Computed values

Task: estimate the G₀W₀@r2SCAN result for alpha-strontium metasilicate [No. 15] (atoms: as cut).
Answer: one-shot GW band gap 7.88 eV

Task: estimate the G₀W₀@r2SCAN result for BiZrO4 (bismuth zirconium oxide) [No. 2].
Answer: one-shot GW band gap 2.34 eV

Task: estimate the G₀W₀@r2SCAN result for K2BaTa2O7 (potassium barium tantalum oxide) [No. 139].
Answer: one-shot GW band gap 4.07 eV

Q: What does G₀W₀@r2SCAN give for potassium tungstate (K2WO4) [No. 12]?
A: The one-shot GW band gap is 7.37 eV.

Q: What does G₀W₀@r2SCAN give for Ir4Si5 (iridium silicide) [No. 116]?
A: The one-shot GW band gap is 0.61 eV.

Q: What does G₀W₀@r2SCAN give for Ba2AgScO4 (barium silver scandium oxide) [No. 123]?
A: The one-shot GW band gap is 3.38 eV.

Q: What does G₀W₀@r2SCAN give for CaSnF6 [Fm-3m]?
A: The one-shot GW band gap is 11.03 eV.

Task: estimate the G₀W₀@r2SCAN result for Rb2HgSe2 (rubidium mercury selenide) [No. 55].
Answer: one-shot GW band gap 3.60 eV

Task: estimate the G₀W₀@r2SCAN result for olivine-type LiScGeO4.
Answer: one-shot GW band gap 6.94 eV

Task: estimate the G₀W₀@r2SCAN result for Ga2Si2O7 [No. 15].
Answer: one-shot GW band gap 7.25 eV

Task: estimate the G₀W₀@r2SCAN result for SnNbO4 [Cm] (against: water).
Answer: one-shot GW band gap 2.39 eV

Q: What does G₀W₀@r2SCAN give for Sc3GaO6 (scandium gallium oxide) [No. 148]?
A: The one-shot GW band gap is 7.14 eV.